Calculated properties

Within PBEsol (partly with r²SCAN force constants) + T-matrix and Boltzmann transport, bismuth at the carbon position (Bi(C)) in 4H-SiC [P6_3mc] (polytype 4H, site C_h, q = +1, carrier scattering excluded, direction-averaged) (remark: the same calculation in r2SCAN missed its lab check on dopants that give free carriers; the defect's scattering is probably a little low; from a small supercell, whose images affect the defect strongly) is found to have a lattice thermal conductivity at 300 K for a defect concentration of 1 × 10¹⁷ cm⁻³ of 421 W/m-K, a κ_lat(300 K) at a defect concentration of 1×10¹⁸ cm⁻³ of 393 W/m-K, a lattice thermal conductivity at 300 K for a defect concentration of 1 × 10¹⁹ cm⁻³ of 285 W/m-K and a κ_ph (T = 300 K, N_def = 1 × 10²⁰ cm⁻³) of 117 W/m-K.